rev-vdW-DF2 predicts that the band of the bend of OH bonded to two Hf (the 3rd highest in wavenumber of 3 such; one mode per cell) at the reacting site before the step O-H* + O-HfCl3* → (O)2HfCl2* + HCl (earlier: HfCl4 binds at O-H and loses Cl as HCl) on hydroxylated m-HfO₂(-111) (2.3 terminal OH and 2.3 μ-OH per nm²) (1.3 nm² per periodic cell) (remark: such values missed their lab check in r2SCAN+rVV10) has a harmonic frequency of 763 cm^-1.
GGA-PBEsol predicts that the band of the skeletal bend at C bonded to two C and Si (mixed with the skeletal bend at CH bonded to two C; one mode per cell) at the reacting site after the step Si-H* + SiPh(OMe)3 → Si-SiPh(OMe)2* + MeOH on Si(100)-(2×1), with one H on each dimer atom (1.2 nm² cell) (remark: the product may have lower forms) has a harmonic frequency of 444 cm^-1.
r2SCAN+rVV10 predicts that the band of the O-H stretch of hydrogen-bonded OH bonded to Si (one mode per cell) at the reacting site after the step O-SiMe3* + AlMe2(OiPr) → O-AlMe(OiPr)* + SiMe4 (earlier: SiMe3(NMe2) binds at O-H and loses NMe2 as HNMe2) on α-cristobalite SiO₂(101) slab bearing 4.9 single silanols (≡Si-OH) per square nanometer of surface (1.6 nm² per periodic cell) (remark: such values missed their lab check in r2SCAN+rVV10; the product may have lower forms) has a harmonic frequency of 2879 cm^-1 and a harmonic frequency of the deuterated isotopologue (D replacing H) of 2110 cm^-1.
HSE06 at r2SCAN's lattice predicts that a pair made of a Si-on-Ga substitution and a C-on-O substitution (SiGa–CO) in monoclinic Ga₂O₃ (charge -1, at a 4-fold site of O and a 4-fold site of Ga, Cs symmetry, local vibrational mode: the highest of 2, shared by the defect's C and Si) (remark: its lab check passed, but had no case like this) has a harmonic vibrational frequency of 1011 cm^-1.
RPBE at r2SCAN's lattice gives a pair made of an interstitial O atom and an interstitial F atom (Oᵢ–Fᵢ) in zincblende Si₀.₅Ge₀.₅ (an ordered alloy, charge +1, Cs symmetry, local vibrational mode: the highest of 5, mainly a stretch of Si-O) an ω_harm (64-site cell, 1 k-point) of 912 cm^-1.
GGA-PBEsol gives the band of the skeletal bend at CH bonded to two C and Ru (mixed with the antisymmetric Ru-C stretch of CH bonded to two C and Ru; the lower in wavenumber of 2 such; 2 modes per cell) at the reacting site after the step RuCp2 → Ru(C5H5)* + C5H5* on clean Ir(111) surface (1.0 nm² per periodic cell) (remark: such values missed their lab check in r2SCAN+rVV10; the product may have lower forms) a mean harmonic wavenumber weighted by IR intensity of 561 cm^-1.
PBEsol at r2SCAN's lattice gives a pair made of a N-on-Se substitution and an Al-on-Zn substitution (NSe–AlZn) in zincblende ZnSe in F-43m (charge 0, C3v symmetry, local vibrational mode: the 3rd highest of 4) an ω_harm (64-site cell, 1 k-point) of 321 cm^-1.
r2SCAN+rVV10 gives the band of the wag of NH2 bonded to Hf and Si (the lower in wavenumber of 2 such; one mode per cell) at the reacting site after the step N-H* + N-HfCl3* → (N)2HfCl2* + HCl (earlier: HfCl4 binds at N-H and loses Cl as HCl) on β-Si3N4(0001) with 6.0 NH2 and 6.0 NH per nm² (1.5 nm² cell) (remark: such values missed their lab check in r2SCAN+rVV10; the product may have lower forms; less sure, as it couples to atoms that were held) a harmonic frequency of 768 cm^-1 and a harmonic frequency of the deuterated isotopologue (D replacing H) of 594 cm^-1.
GGA-PBEsol predicts that the band of the Ga-O stretch of OH bonded to Ga (the lower in wavenumber of 2 such; one mode per cell) at the reacting site before the step O-GaMe2* + H2O → O-GaMe(OH)* + CH4 (earlier: GaMe3 binds at O-H and loses Me as CH4) on amorphous InGaZnO₄ surface carrying 6.9 × 10¹⁴ OH/cm² (1.2 nm² per periodic cell) (remark: such values missed their lab check in r2SCAN+rVV10; one small patch, and a learned potential made the glass; noisy force constants) has a harmonic frequency of 606 cm^-1.
r2SCAN+rVV10 gives the band of the antisymmetric deformation of CH3 bonded to two Rh (mixed with the umbrella of CH3 bonded to two Rh; the higher in wavenumber of 2 such; one mode per cell) at the reacting site after the step AlMe3 → AlMe2* + Me* on clean Rh(111) surface (1.0 nm² per periodic cell) (remark: such values missed their lab check in r2SCAN+rVV10; the product may have lower forms) a harmonic frequency of 1501 cm^-1 and a harmonic frequency of the deuterated isotopologue (D replacing H) of 1084 cm^-1.
HSE06 gives C on S's site next to a vacancy of S in 2H-MoS2 in P63/mmc (2H polytype, at the measured lattice, charge -1, Cs but nearly C3v symmetry, local vibrational mode: the highest of 3) a harmonic vibrational frequency of 739 cm^-1.
rev-vdW-DF2 predicts that the band of the C-H stretch of CH3 bonded to N (the higher in wavenumber of 2 such; 2 modes per cell) at the reacting site after the step SiMe3(NMe2) → SiMe3* + NMe2* on pristine InAs(110) (1.6 nm² per periodic cell) (remark: the product may have lower forms) has a mean harmonic wavenumber weighted by IR intensity of 2851 cm^-1.
rev-vdW-DF2 gives the band of the bend of CH bonded to two C (mixed with the C-C stretch of CH bonded to two C; the 4th highest in wavenumber of 9 such; one mode per cell) at the reacting site after the step O-H* + SiPh(OMe)3 → O-SiPh(OMe)2* + MeOH on hydroxyl-covered (0001) face of alpha-Al₂O₃ with 15.3 bridged OH groups/nm² (1.4 nm² per periodic cell) (remark: such values missed their lab check in r2SCAN+rVV10; the product may have lower forms) a harmonic frequency of 1067 cm^-1.
r²SCAN predicts that C on Si's site next to Ti on Si's site in 4H-SiC in P63mc (4H polytype, charge -1, C1 symmetry, local vibrational mode: the 5th highest of 5, in a phonon gap) (remark: its lab check passed, but had no case like this) has a harmonic vibrational frequency of 666 cm^-1 and a harmonic frequency with ¹³C substituted for ¹²C at the defect C atom of 663 cm^-1.
PBEsol at r2SCAN's lattice predicts that a pair made of a Si-on-Zn substitution and a Mg-on-Zn substitution (SiZn–MgZn) in wurtzite ZnO in P6₃mc (charge +2, Cs symmetry, local vibrational mode: the highest of 9 found about its light atoms) (remark: its lab check passed, but had no case like this; further local modes may be missing) has a harmonic vibrational frequency of 809 cm^-1.
GGA-PBEsol predicts that the band of the C-H stretch of CH bonded to two C and Ta (one mode per cell) at the reacting site after the step RuCp2 → Ru(C5H5)* + C5H5* on clean Ta(110) surface (1.2 nm² per periodic cell) (remark: such values missed their lab check in r2SCAN+rVV10; the product may have lower forms) has a harmonic frequency of 3123 cm^-1.
PBEsol at r2SCAN's lattice gives a pair made of an As-site vacancy and a Be-on-Al substitution (VAs–BeAl) in zincblende AlAs (charge -1, Cs symmetry, local vibrational mode: the 3rd highest of 3, in a phonon gap) (remark: its lab check passed, but had no case like this) an ω_harm (64-site cell, 1 k-point) of 277 cm^-1.
r2SCAN+rVV10 gives the band of the antisymmetric N-C stretch of CH3 bonded to N (mixed with the rock of CH3 bonded to N; one mode per cell) at the reacting site before the step NMe2* → NMe* + CH3* (earlier: NMe2 is adsorbed alone) on clean Mo(110) surface (1.1 nm² per periodic cell) (remark: such values missed their lab check in r2SCAN+rVV10) a harmonic frequency of 1104 cm^-1.
HSE06 at r2SCAN's lattice predicts that a pair made of a C-on-O substitution and an Al-on-Zr substitution (CO–AlZr) in ordered Hf₀.₅Zr₀.₅O₂ in Pc (polar orthorhombic phase, Hf and Zr in alternate (001) planes, charge +3, at a 3-fold site of O, C1 symmetry, local vibrational mode: the 3rd highest of 3) (remark: its lab check passed, but had no case like this; may lie within the host's longitudinal optical band) has a harmonic vibrational frequency of 823 cm^-1.
r2SCAN+rVV10 predicts that the band of the umbrella of CH3 bonded to Si (3 modes per cell) at the reacting site after the step SiMe3(NMe2) → SiMe3* + NMe2* on pristine m-ZrO₂(-111) surface (1.3 nm² per periodic cell) (remark: such values missed their lab check in r2SCAN+rVV10; the product may have lower forms) has a mean harmonic wavenumber weighted by IR intensity of 1259 cm^-1 and a harmonic frequency of the deuterated isotopologue (D replacing H) of 1003 cm^-1.
RPBE at r2SCAN's lattice predicts that a pair made of a Si-on-In substitution and a Mg-on-In substitution (SiIn–MgIn) in bixbyite In₂O₃ (charge 0, C1 symmetry, local vibrational mode: the highest of 6 found about its light atoms, mainly a stretch of O-Si) (remark: its lab check passed, but had no case like this; the structure may be metastable in r2SCAN; further local modes may be missing) has a harmonic vibrational frequency of 751 cm^-1.
RPBE at r2SCAN's lattice gives a pair made of a P antisite on the In site and a P antisite on the In site (PIn–PIn) in zincblende InP in F-43m (charge -2, C1 symmetry, local vibrational mode: the 2nd highest of 10 found about its light atoms) (remark: further local modes may be missing) an ω_harm (64-site cell, 1 k-point) of 451 cm^-1.
r²SCAN gives B on Ga's site next to Mg on Ga's site in zinc-blende GaAs in F-43m (charge -1, Cs symmetry, local vibrational mode: the highest of 6) a harmonic vibrational frequency of 528 cm^-1, an ω_harm (64-site cell, 1 k-point) of 534 cm^-1 and a harmonic LVM frequency for ¹⁰B instead of ¹¹B at the defect B site of 552 cm^-1.
rev-vdW-DF2 predicts that the band of the Hf-Cl stretch of Cl bonded to Hf and W (one mode per cell) at the reacting site after the step HfCl4 → HfCl3* + Cl* on clean W(110) surface (1.1 nm² per periodic cell) (remark: such values missed their lab check in r2SCAN+rVV10; the product may have lower forms) has a harmonic frequency of 293 cm^-1.